First-principles data

A neutral Si vacancy in FeSi-type RuSi (P213) (32-atom cell, Si-rich) was studied in PET-OMAD-S (machine-learned potential), where its ΔE_f equals 3.2 eV.
A nanosheet of ordered W0.5Mo0.5Te2 (No. 51) (number of layers: 1) was studied in vdW-DF2, where its cleaving energy equals 0.3 J m⁻².
A neutral vacant Si site in stishovite (SiO2) (No. 136) (Si-rich environment, 24 atoms per supercell) was studied in PBEsol, where its ΔE_f equals 14.3 eV.
Within Buckingham (force field), the (001) surface of TiO2(B) (C2/m) (12.5 Å film) is found to have a surface formation energy of 1.0 J m⁻². Experimentally, TiO2 (rutile, P42/mnm) has a mean surface energy of 2.2 J/m² (calorimetry).
the (11-20) KCaCO3F surface (No. 187) (film 7.7 angstroms in thickness) was studied in HSE06, where its EA equals 1.6 eV.
Within PBE+D4, the (11-20) surface of Ga2AlAs3 (P3m1) (4.1 Å film) (remark: doubtful: it includes the strain energy of another functional's geometry) is found to have a surface formation energy of 0.7 J m⁻².
As on the Si site (site 1 of 2) in 6R-CaSi2 (No. 166) (sublattice concentration 1/16) was studied in PBEsol, where its D(E) averaged from about 0.4 eV below to about 0.4 eV above E_F equals 0.226 states/eV per atom.
the (11-20) ordered Ga0.5Al0.5N surface (No. 166) (film 8.8 angstroms in thickness) was studied in PBEsol, where its average nearest-neighbor distance equals 1.963 Å, its film thickness (nucleus to nucleus) equals 7.203 Å and its shortest interatomic distance equals 1.914 Å.
The (11-20) surface of MgZnO2 (P3m1) (8.2 Å film) was studied in PBE, where its EA equals 3.7 eV.
the (1 1 0) RuIr surface (No. 123) (film 5.7 angstroms in thickness) was studied in PBEsol, where its D(E) averaged from about 0.2 eV below to about 0.2 eV above E_F equals 1.403 states/eV per atom.
The (11-20) surface of Sn3Ge (P3m1) (9.1 Å film, hydrogen-capped) was studied in PBE, where its slab thickness between the outermost non-H nuclei equals 6.929 Å and its d_min (non-H atoms only) equals 2.673 Å.
A neutral Ta-on-Hf antisite in Hf2Ta3C5 (C2/m) (30-atom cell) was studied in PBEsol, where its D(E) averaged from about 0.4 eV below to about 0.4 eV above E_F equals 0.271 states/eV per atom.